| Formula | Space group | Case | Method | Remark | Result |
|---|---|---|---|---|---|
| SnGe2Si3N8 | Pm | under 5 GPa pressure | DFT (r2SCAN) | - | cell volume per atom 11.6 A^3/atom |
| Sr2HfTiO6 | Amm2 | - | SevenNet-0 (machine-learned potential) | - | minimum optical phonon frequency ω_min at the Γ point (imaginary modes negative) 69.00 cm⁻¹ |
| Pb4SSe3 | Pmm2 | - | vdW-DF-C09 | doubtful | effective mass of electrons 0.13 m_0 |
| SnSi2GeO8 | C2 | +2.4% uniaxial deformation along [010] | DFT (PBEsol) | - | cell parameter a 7.105 angstrom; unit-cell edge length b 7.292 angstrom; cell parameter along the c axis 7.232 angstrom; ρ_calc 3.328 g/cm3; average nearest-neighbour interatomic distance 1.666 angstrom; shortest O nearest-neighbour distance 1.629 angstrom |
| Ni2HfTiO6 | R3 | biaxially strained by -0.8% in the (0001) plane | PET-OMat-S (machine-learned potential) | - | cell volume per atom 10.8 A^3/atom |
| Cu2CdSnO4 | P-3m1 | -1% uniaxial deformation along [1-100] | SevenNet-l3i5 (machine-learned potential) | - | energy difference ΔE with respect to the unstrained lattice 0.377 meV per atom; uniaxial tensile stress (negative in compression) -0.794 GPa |
| PdFe2Pt4Ni5 | Pmm2 | - | DFT-LDA | - | cell volume per atom 12.3 A^3/atom |
| CsBMo2O8 | P-3m1 | - | DFT (PBEsol) | doubtful | orientationally averaged effective hole mass (harmonic average) 2.193 m_0 |